RbIrP (space group P4/nmm)
functional: phonons alone in r²SCAN, at 300 K
r2SCAN electron mean free path at room temperature: 13.7 nm

InSn (space group Pmmm)
functional: phonons alone in r²SCAN, at 300 K
r2SCAN electron mean free path at room temperature: 5.9 nm

AcI (space group P6<sub>3</sub>/mmc, no. 194)
functional: phonons alone in r²SCAN, at 300 K
r2SCAN electron mean free path at room temperature: 13.7 nm

Li<sub>2</sub>IrCu (space group P-6m2, no. 187)
functional: phonons alone in r²SCAN, at 300 K
r2SCAN electron mean free path at room temperature: 8.5 nm

LiYSbAs (space group P4/nmm)
functional: phonons alone in r²SCAN, at 300 K
r2SCAN electron mean free path at room temperature: 29.9 nm

TaGeAs (space group P4/nmm)
functional: phonons alone in r²SCAN, at 300 K
r2SCAN electron mean free path at room temperature: 7.4 nm

Li<sub>3</sub>Y<sub>3</sub>PbBi<sub>2</sub> (space group P-6m2, no. 187)
functional: phonons alone in r²SCAN, at 300 K
r2SCAN electron mean free path at room temperature: 8.0 nm

B2 ScRh (space group Pm-3m)
functional: phonons alone in r²SCAN, at 300 K
r2SCAN electron mean free path at room temperature: 51.0 nm

Ti<sub>2</sub>CuAl<sub>5</sub> (space group P4/mmm, no. 123)
functional: phonons alone in r²SCAN, at 300 K
r2SCAN electron mean free path at room temperature: 19.8 nm

LiOsAl<sub>2</sub> (space group P4/mmm, no. 123)
functional: phonons alone in r²SCAN, at 300 K
r2SCAN electron mean free path at room temperature: 12.5 nm

NiPtZn2 (space group I4/mmm)
functional: phonons alone in r²SCAN, at 300 K
r2SCAN electron mean free path at room temperature: 28.6 nm

TiGePo (space group P4/nmm, no. 129)
functional: phonons alone in r²SCAN, at 300 K
r2SCAN electron mean free path at room temperature: 13.5 nm

Pd<sub>5</sub>Tl<sub>3</sub>Se<sub>2</sub> (space group I4/mmm, no. 139)
functional: phonons alone in r²SCAN, at 300 K
r2SCAN electron mean free path at room temperature: 6.5 nm

RbK7ZnSn (space group P3m1)
functional: phonons alone in r²SCAN, at 300 K
r2SCAN electron mean free path at room temperature: 47.2 nm

CsCl-type MgRh
functional: phonons alone in r²SCAN, at 300 K
r2SCAN electron mean free path at room temperature: 18.1 nm

NaZn<sub>4</sub>Al (space group P-6m2, no. 187)
functional: phonons alone in r²SCAN, at 300 K
r2SCAN electron mean free path at room temperature: 7.6 nm

Sc<sub>3</sub>SnN (space group Pm-3m, no. 221)
functional: phonons alone in r²SCAN, at 300 K
r2SCAN electron mean free path at room temperature: 4.5 nm

CsNa<sub>2</sub> (space group Imma, no. 74)
functional: phonons alone in r²SCAN, at 300 K
r2SCAN electron mean free path at room temperature: 10.4 nm

Li<sub>2</sub>YCu<sub>2</sub>As<sub>2</sub> (space group R-3m, no. 166)
functional: phonons alone in r²SCAN, at 300 K
r2SCAN electron mean free path at room temperature: 6.0 nm

fluorite-type platinum dialuminide (space group Fm-3m, no. 225)
functional: phonons alone in r²SCAN, at 300 K
r2SCAN electron mean free path at room temperature: 13.2 nm

Lu<sub>2</sub>OsAu (space group Fm-3m, no. 225)
functional: phonons alone in r²SCAN, at 300 K
r2SCAN electron mean free path at room temperature: 15.4 nm

Pt<sub>2</sub>BeSi<sub>3</sub> (space group P-4m2, no. 115)
functional: phonons alone in r²SCAN, at 300 K
r2SCAN electron mean free path at room temperature: 5.6 nm

Zr2GeAsTe2 (space group P-4m2)
functional: phonons alone in r²SCAN, at 300 K
r2SCAN electron mean free path at room temperature: 13.3 nm

ThIr<sub>2</sub>Be<sub>2</sub> (space group I4/mmm, no. 139)
functional: phonons alone in r²SCAN, at 300 K
r2SCAN electron mean free path at room temperature: 10.9 nm

BaTlSn (space group P3m1, no. 156)
functional: phonons alone in r²SCAN, at 300 K
r2SCAN electron mean free path at room temperature: 3.5 nm

RbCo2P2 (space group I4/mmm)
functional: phonons alone in r²SCAN, at 300 K
r2SCAN electron mean free path at room temperature: 13.3 nm

NaPdH<sub>2</sub> (space group P4/mmm, no. 123)
functional: phonons alone in r²SCAN, at 300 K
r2SCAN electron mean free path at room temperature: 43.3 nm

BaNNa3Sr (space group R3m)
functional: phonons alone in r²SCAN, at 300 K
r2SCAN electron mean free path at room temperature: 21.3 nm

Nb<sub>2</sub>CP MAX phase
functional: phonons alone in r²SCAN, at 300 K
r2SCAN electron mean free path at room temperature: 7.3 nm

Pd<sub>5</sub>InP (space group P4/mmm, no. 123)
functional: phonons alone in r²SCAN, at 300 K
r2SCAN electron mean free path at room temperature: 26.4 nm

K<sub>4</sub>H (space group P-3m1, no. 164)
functional: phonons alone in r²SCAN, at 300 K
r2SCAN electron mean free path at room temperature: 29.5 nm

BaPdGa<sub>3</sub> (space group Cmcm, no. 63)
functional: phonons alone in r²SCAN, at 300 K
r2SCAN electron mean free path at room temperature: 8.6 nm